Calculations on trigonal Pt1 S1 Se1 (space group P3m1, No. 156) with OFR2 (remark: doubtful: the gap is so narrow that the bands may be crossed or inverted) yield a theoretical band-gap energy of 0.11 eV.

With r²SCAN, we obtain for tetragonal scheelite BiVO4 (space group I41/a) (remark: doubtful: two programs disagree under PBEsol) an absorption index k at 589 nm of 0.000.

With r²SCAN, we obtain for orthorhombic Fe-Re-Au-Ga compound FeReAu2Ga4 (space group Pmm2, No. 25) (SL with (m, n) = (1, 1)) (remark: doubtful) a formation enthalpy of 0.01 eV/atom.

With HISS, we obtain for orthorhombic Al1 Hf1 N1 Ti1 Zr1 (space group Pmma, No. 51) (SL with (m, n) = (2, 2)) a theoretical band-gap energy of 0.00 eV.

With PET-OMat-S (machine-learned potential), we obtain for cubic Co2GaGe (cobalt gallium germanide) (space group Fm-3m, No. 225) an incompressibility of 156 GPa.

Calculations on Ba2HFI2 (space group P-4m2) (1 + 1 superlattice) with PET-MAD-S 1.6 (machine-learned potential) yield a shear modulus (VRH average) of 15.68 GPa, a Young's modulus (Voigt–Reuss–Hill average) of 39.52 GPa, a frequency of the highest optical mode at Γ in the computed cell of 759.5 cm⁻¹, a Poisson's ratio (Voigt–Reuss–Hill average) of 0.261, a speed of sound (longitudinal, polycrystalline) of 3.043 km/s and a transverse sound velocity vt of the polycrystalline aggregate of 1.732 km/s.

With PET-OMat-S (machine-learned potential), we obtain for CoPtNiSi3 (space group R3m) a C44 of 47.84 GPa, a Poisson's ratio (Voigt–Reuss–Hill average) of 0.444, a speed of sound (longitudinal, polycrystalline) of 4.649 km/s, a transverse sound velocity vt of the polycrystalline aggregate of 1.482 km/s and a Debye temperature from elastic constants of 208.9 K.

With PBEsol, we obtain for cubic Ba1 Nb1 O6 Ru1 Sr1 (space group F-43m, No. 216) (SL with (m, n) = (1, 1)) a net magnetic moment μ of 0.10 μ_B/atom.

Calculations on cubic ordered Pd3Al0.5In0.5 (space group Fm-3m, No. 225) (SL with (m, n) = (1, 1)) with LDA (remark: doubtful: it includes the strain energy of another functional's geometry) yield a formation enthalpy of -0.51 eV/atom.

With HSE06, we obtain for 1T-CrTe2 (space group P-3m1, No. 164) a theoretical band-gap energy of 0.00 eV.

With vdW-DF2, we obtain for tetragonal Fe-Ir-Zn-Ga compound FeIr4ZnGa2 (space group P4/mmm, No. 123) a DOS within ~0.4 eV of EF of 0.497 states/eV per atom, a near-EF spin polarization of -35.12 % and a maximum atom-resolved spin moment of 3.013 μ_B.

With LDA, we obtain for cubic CaGeO3 perovskite (space group Pm-3m) a hole effective mass (harmonic mean over directions) of 0.900 mₑ.

With PET-OMat-S (machine-learned potential), we obtain for monoclinic ordered TiNiSi0.5Ge0.5 (space group P2_1/m, No. 11) (SL with (m, n) = (2, 2)) a cell volume per atom of 13.6 Å3/atom.

With SOGGA, we obtain for trigonal Sr3Ca3Sn2O (strontium calcium tin oxide) (space group P3m1, No. 156) (SL with (m, n) = (1, 1)) (remark: doubtful: the average over energy may be far from the value at the Fermi level itself, and can even change the other way) a DOS within ~0.4 eV of EF of 0.332 states/eV per atom.

With r²SCAN, we obtain for monoclinic ordered Sc2MnFeSi1.5Ge0.5 (space group Pm, No. 6) (SL with (m, n) = (4, 4)) a density of 4.722 g/cm3, a mean distance to the closest neighbouring atom of 2.568 angstrom, a unit-cell parameter a of 7.702 angstrom, a b-axis lattice constant of 3.805 angstrom, a c-axis lattice parameter of 13.40 angstrom and a conventional-cell β of 90.49 deg.

With r²SCAN, we obtain for trigonal K6 O1 S1 Se1 (space group P-3m1, No. 164) (SL with (m, n) = (2, 2)) a formation enthalpy of -1.23 eV/atom.